{"compound": "HIOSr", "space_group": "P6_3mc, #186", "system": "-3% equibiaxial strain in (0001)", "method": "N12-SX", "theoretical minimum direct band gap [eV]": 4.545}
{"compound": "BaBr5SbSr3", "space_group": "Imm2, #44", "system": "-2.4% equibiaxial strain in (010)", "method": "PET-OMat-S (machine-learned potential)", "average volume per atom [Å³/atom]": 37.4}
{"compound": "Al3As2InPSb", "space_group": "Pm, #6", "system": "at the lattice parameters of InGa3As2SbP", "method": "PET-MAD-S 1.6 (machine-learned potential)", "remark": "without LO-TO splitting", "highest Γ-point phonon frequency [1/cm]": 374}
{"compound": "intermetallic MgY2Co2", "space_group": "Immm, #71", "system": "at p = 1.5 GPa", "method": "DFT-PBEsol", "electronic DOS in a window of about ±0.2 eV centered on the Fermi energy [states/eV per atom]": 0.606}
{"compound": "NaOSY", "space_group": "R-3m, #166", "method": "DFT-r2SCAN", "remark": "without LO-TO splitting", "highest Γ-point phonon frequency [1/cm]": 535}
{"compound": "NbMoN (niobium molybdenum nitride)", "space_group": "P4/nmm, #129", "method": "DFT-HSE06", "lowest zone-center optical phonon frequency (negative if imaginary) [1/cm]": 145.3}
{"compound": "Sc3RuAg2", "space_group": "P4/mmm", "method": "PET-OMat-S (machine-learned potential)", "G_Hill [GPa]": 38.64, "E_Hill [GPa]": 101.7, "c11 [GPa]": 150.6, "c12 [GPa]": 66.06, "c13 [GPa]": 70.09, "c33 [GPa]": 119.4}
{"compound": "AlBiLiO6Sc", "space_group": "R3, #146", "system": "-1.5% axial strain in the [1-100] direction", "method": "DFT-PBEsol", "theoretical band-gap energy [eV]": 1.29}
{"compound": "CaMg3", "space_group": "Fm-3m", "method": "DFT-PBEsol", "average volume per atom [Å³/atom]": 25.5}
{"compound": "AsS4Sc4", "space_group": "I4/m, #87", "method": "TM", "electronic DOS in a window of about ±0.2 eV centered on the Fermi energy [states/eV per atom]": 0.270}
{"compound": "Ga2SeTe", "space_group": "P-6m2, #187", "method": "r2SCAN+D3(BJ)", "average volume per atom [Å³/atom]": 27.4}
{"compound": "BaCu2Te2 (barium copper telluride)", "space_group": "I4/mmm, #139", "method": "PET-OMat-S+D3(BJ) (machine-learned potential)", "E_form [eV atom⁻¹]": -0.65}
{"compound": "ZnY2ScN (zinc yttrium scandium nitride)", "space_group": "P4/mmm, #123", "method": "HSE12s", "electronic DOS in a window of about ±0.4 eV centered on the Fermi energy [states/eV per atom]": 0.444, "ω_max(Γ) of the simulation cell [1/cm]": 518.9}
{"compound": "Zn3In2Te2", "space_group": "R-3m", "system": "on the lattice of Ni3In2Te2", "method": "vdW-DF3-opt1", "remark": "doubtful", "electronic DOS in a window of about ±0.2 eV centered on the Fermi energy [states/eV per atom]": 0.404}
{"compound": "InGaAl2N4", "space_group": "R-3m", "system": "at 10 GPa", "method": "DFT-PBEsol", "remark": "without LO-TO splitting", "highest Γ-point phonon frequency [1/cm]": 755}
{"compound": "α-quartz SiO2", "space_group": "P3221", "system": "+1.5% uniaxial strain along [0001]", "method": "GAM", "strain energy per atom [meV atom⁻¹]": 0.610, "longitudinal stress in uniaxial tension (+) or compression (−) [GPa]": 1.512}
{"compound": "ZrMoTiTe6 (zirconium molybdenum titanium telluride)", "space_group": "R3, #146", "method": "DFT-HSE06", "net spin moment [μB per atom]": 0.26}
{"compound": "3R-AlCuO2", "system": "+1.5% equibiaxial strain in (10-10)", "method": "mBJ", "theoretical minimum direct band gap [eV]": 3.238}
{"compound": "MgSn2BiAs", "space_group": "Cmc21", "method": "MACE-MPA-0 (machine-learned potential)", "average volume per atom [Å³/atom]": 28.1}
{"compound": "NbO10P2Ta", "space_group": "Amm2, #38", "method": "r2SCAN+D3(BJ)", "remark": "without LO-TO splitting", "highest Γ-point phonon frequency [1/cm]": 1109}
{"compound": "SSeZr", "space_group": "P2_1/m, #11", "system": "(100) in-plane biaxial strain of +1.5%, no out-of-plane cell relaxation", "method": "optPBE-vdW", "remark": "without LO-TO splitting", "highest Γ-point phonon frequency [1/cm]": 295}
{"compound": "Sr3La4O9 (strontium lanthanum oxide)", "space_group": "R32, #155", "method": "MACE-MPA-0 (machine-learned potential)", "average volume per atom [Å³/atom]": 18.9}
{"compound": "Br2ClI", "space_group": "C2/m, #12", "system": "-1.5% equibiaxial strain in (001)", "method": "HSE06+D3", "remark": "without LO-TO splitting", "highest Γ-point phonon frequency [1/cm]": 278}
{"compound": "LaMg2Pd2Si4Y", "space_group": "C222, #21", "method": "DFT-r2SCAN", "mean bond length at the Y site for 16-fold coordination [Å]": 3.280}
{"compound": "intermetallic La2GaSn", "space_group": "Amm2, #38", "system": "at the lattice parameters of Sr2GaSn", "method": "DFT-r2SCAN", "electronic DOS in a window of about ±0.2 eV centered on the Fermi energy [states/eV per atom]": 0.981, "average Fermi velocity [10⁵ m/s]": 2.429, "Drude ħω_p (rms average over x, y and z) [eV]": 2.553, "bulk resistivity × MFP, directional mean [10⁻¹⁶ Ω m²]": 22.38}
{"compound": "intermetallic Mn4AlIn3", "space_group": "I4/mmm, #139", "method": "MACE-MPA-0 (machine-learned potential)", "average volume per atom [Å³/atom]": 16.6}
{"compound": "Al5As4Bi4Ga3", "space_group": "R3m, #160", "system": "at the lattice parameters of Ga3Al5As4Sb4", "method": "PBE0", "remark": "doubtful: the k-mesh, or the interpolation on it, may be too coarse", "theoretical minimum direct band gap [eV]": 0.186}
{"compound": "LiYPdSn", "space_group": "F-43m", "method": "DFT (LDA)", "average volume per atom [Å³/atom]": 17.8}
{"compound": "Y2C3N6", "space_group": "C2/m", "system": "+1.2% biaxial strain in the (001) plane", "method": "PET-OMat-S (machine-learned potential)", "strain energy per atom [meV atom⁻¹]": 1.730, "mean biaxial stress (tension positive) [GPa]": 1.716}
{"compound": "AlIn3PSb3", "space_group": "P3m1, #156", "method": "PET-MAD-S 1.6 (machine-learned potential)", "G_Hill [GPa]": 22.38, "E_Hill [GPa]": 58.31, "c11 [GPa]": 77.10, "c12 [GPa]": 34.66, "c13 [GPa]": 29.93, "c33 [GPa]": 101.8}
{"compound": "rock-salt AlP", "method": "optB88-vdW", "remark": "without LO-TO splitting", "highest Γ-point phonon frequency [1/cm]": 205, "expt.": "AlP (sphalerite, F-43m): zone-centre TO phonon 439 cm⁻¹ (298 K)"}
{"compound": "Ba2TaSnO6 (barium tantalum tin oxide)", "space_group": "P4/mmm, #123", "system": "+0.75% axial strain in the [110] direction", "method": "DFT-HSE06", "average volume per atom [Å³/atom]": 14.5}